Calculated properties

a-SiO2 (4.1 OH/nm²), reaction O-H* + CoCp2 → O-Co(C5H5)* + CpH (CoCp2 = bis(cyclopentadienyl)cobalt), 1.45 nm² cell by optB88-vdW//r2SCAN+rVV10 (remark: not checked against measurements; one patch of a glass that a learned potential made; other bonds change too; the slab has a lower form) => reaction energy (from the separated reactants to the adsorbed products) -0.89 eV
glassy InGaZnO4, In atom (bonded to 5 O at 2.01 to 2.48 Å), defect-free, quenched sample 4 by DFT-r2SCAN (remark: such values missed their lab check, which had only other elements; a learned potential made the glass) => quadrupole coupling C_Q of ¹¹⁵In 252 MHz, field-gradient asymmetry η 0.31
conversion of adsorbed Ru(C2H5) and adsorbed oxygen into adsorbed Ru(C2H4) and adsorbed OH on Ru(10-15) by harmonic transition-state theory on rev-vdW-DF2 (remark: this method missed its lab check on barriers) => log10 of the forward rate constant in s⁻¹ (200 °C, per site at unit coverages) 0.1, log10 of the forward rate constant in s⁻¹ (300 °C, per site at unit coverages) 2.4, log10 of the forward rate constant in s⁻¹ (400 °C, per site at unit coverages) 4.1, log10 of the backward rate constant in s⁻¹ (300 °C, per site at unit coverages) 2.2